First-principles data

Within DFT-r2SCAN, KO8SbV2 (space group #62) is found to have a mh* (∥ b) of 2.2 mₑ, a m*h,a of 18 mₑ and a hole effective mass along the c axis of 45 mₑ. Within DFT-r2SCAN, Ba2CeO6Ti (space group #12) is found to have a hole mass 7° off the bc-plane normal of 2.5 mₑ, a hole effective mass at 7° from the c axis of 2.7 mₑ and a mh* (∥ b) of 2.7 mₑ. Within DFT-r2SCAN, AgCaP (space group #129) is found to have a basal-plane hole effective mass of 0.22 mₑ and a hole effective mass along the c axis of 1.0 mₑ. NaPdUS3 (space group Cmcm) was studied in DFT-r2SCAN, where its m*h,a equals 1.9 mₑ, its hole effective mass along the c axis equals 2.3 mₑ and its mh* (∥ b) equals 39 mₑ. Within r2SCAN+U, MoO7P2 (space group #15) is found to have a hole effective mass mh* at 2° from [100] of 4.5 mₑ, an effective mass of holes at 2° to the ab-plane normal of 5.0 mₑ and a mh* (∥ b) of 5.5 mₑ. Within DFT-r2SCAN, AgCoH6K2 (space group #164) is found to have a hole effective mass along the c axis of 5.2 mₑ. Within r2SCAN+rVV10, MoS2Se4V2 (space group #156) is found to have a basal-plane hole effective mass of 1.1 mₑ and a hole effective mass along the c axis of 4.2 mₑ. LiMgO2Rb (space group #12) was studied in DFT-r2SCAN, where its effective mass of holes at 11° to the ab-plane normal equals 4.0 mₑ, its hole effective mass mh* at 11° from [100] equals 7.3 mₑ and its mh* (∥ b) equals 8.6 mₑ. InLaPo2 (space group #38) was studied in r2SCAN+rVV10, where its m*h,a equals 0.11 mₑ, its mh* (∥ b) equals 0.17 mₑ and its hole effective mass along the c axis equals 2.1 mₑ. In experiments on ZnS (wurtzite, P63mc), the hole mass is 0.49 m_e (in the basal plane, 298 K) and the hole mass is 1.4 m_e (along c, top valence band (Γ9), approximate). Within DFT-r2SCAN, 6H-ZnS (space group P63mc) is found to have a basal-plane hole effective mass of 1.0 mₑ and a hole effective mass along the c axis of 1.2 mₑ. ScPuBr5 (space group P21/m) was studied in r2SCAN+rVV10, where its mh* (∥ b) equals 2.6 mₑ, its hole effective mass mh* at 9° from [100] equals 7.5 mₑ and its effective mass of holes at 9° to the ab-plane normal equals 13 mₑ. Within r2SCAN+U, F8Mn3O (space group #2) is found to have a hole effective mass along a direction 3° from [1−10] of 2.8 mₑ and a hole effective mass along a direction 13° from [110] of 35 mₑ. O4SbSc (space group #65) was studied in DFT-r2SCAN, where its m*h,a equals 1.6 mₑ, its mh* (∥ b) equals 1.8 mₑ and its hole effective mass along the c axis equals 2.1 mₑ. Li14MgSi4 (space group #122) was studied in DFT-r2SCAN, where its basal-plane hole effective mass equals 0.95 mₑ and its hole effective mass along the c axis equals 1.1 mₑ. C8H8HgN4S2 (space group #43) was studied in r2SCAN+rVV10, where its hole effective mass along the c axis equals 0.65 mₑ, its m*h,a equals 3.2 mₑ and its mh* (∥ b) equals 34 mₑ. Within r2SCAN+rVV10, CaO8Re2 (space group #164) is found to have a basal-plane hole effective mass of 6.4 mₑ and a hole effective mass along the c axis of 3.3 mₑ. La2Na3Te6Tm (space group #12) was studied in r2SCAN+rVV10, where its effective mass of holes at 7° to the ab-plane normal equals 0.86 mₑ, its hole effective mass mh* at 7° from [100] equals 0.98 mₑ and its mh* (∥ b) equals 1.0 mₑ. Within r2SCAN+rVV10, Ge2Hg3K2S8 (space group #41) is found to have a mh* (∥ b) of 0.72 mₑ, a hole effective mass along the c axis of 0.91 mₑ and a m*h,a of 0.99 mₑ. Within r2SCAN+U, FeO6SbTi (space group #102) is found to have a basal-plane hole effective mass of 1.6 mₑ and a hole effective mass along the c axis of 2.1 mₑ. AgBr2Cs (space group #63) was studied in r2SCAN+rVV10, where its hole effective mass along the c axis equals 0.41 mₑ, its m*h,a equals 3.1 mₑ and its mh* (∥ b) equals 21 mₑ. Rb2S2SeV (space group #12) was studied in r2SCAN+rVV10, where its mh* (∥ b) equals 1.5 mₑ and its hole effective mass along the c axis equals 22 mₑ. BaGeMoO5 (space group #15) was studied in r2SCAN+U, where its hole effective mass along the c axis equals 0.19 mₑ. Within r2SCAN+rVV10, K2AuP (space group Cmcm) is found to have a mh* (∥ b) of 1.7 mₑ, a hole effective mass along the c axis of 2.3 mₑ and a m*h,a of 5.0 mₑ. Within r2SCAN+U, F8GaLi2Mo (space group #65) is found to have a m*h,a of 2.7 mₑ and a mh* (∥ b) of 5.9 mₑ.